DFT results

A Zn atom (bonded to 4 O at 1.90 to 2.17 Å) in amorphous InGaZnO4 of low density (4.75 g/cm³) (defect-free, quenched sample 8) was studied in r2SCAN with semicore states (remark: such values missed their lab check; a learned potential made the glass), where its C_Q (e²qQ/h) of ⁶⁷Zn equals 35.7 MHz.